When the band of the C-H stretch of CH bonded to C and Si (2 modes per cell) at the reacting site after the step C2H2(g) → C2H2* (at the two atoms of one dimer (bare Si and bare Si)) on Si (001) (2×1 phase, H-capped elsewhere) (2.4 nm² cell) is calculated with DFT-PBEsol (remark: the product may have lower forms), the intensity-weighted harmonic frequency ΣI_iω_i/ΣI_i is 3044 1/cm.
We ran PBEsol at r2SCAN's lattice on the hydrogen-titanium pair (H_i–Ti_Si) in beta-silicon nitride (P6_3/m, #176) (charge 0, Cs symmetry, local vibrational mode: the 3rd highest of 3, mostly of atoms other than the defect's H, in a phonon gap) (remark: its lab check passed, but had no case like this) and found that its wave number within the harmonic approximation is 778 1/cm.
When substitutional phosphorus on the hafnium site (P_Hf) in m-hafnium dioxide (charge -1, C1 symmetry, local vibrational mode: the only one) is calculated with HSE06 at r2SCAN's lattice (remark: its lab check passed, but had no case like this; may lie within the host's longitudinal optical band), the wave number within the harmonic approximation is 863 1/cm.
We ran DFT-PBEsol on the band of the antisymmetric Si-O stretch of O bonded to two Si (one mode per cell) at the reacting site after the step O-SiHCl2* + H2O → O-SiHCl(OH)* + HCl (earlier: SiHCl3 binds at O-H and loses Cl as HCl) on amorphous SiO2 with 4.1 OH/nm² (1.5 nm² cell) (remark: such values missed their lab check in r2SCAN+rVV10; one small patch, and a learned potential made the glass; the product may have lower forms) and found that its wave number (harmonic) is 1089 1/cm.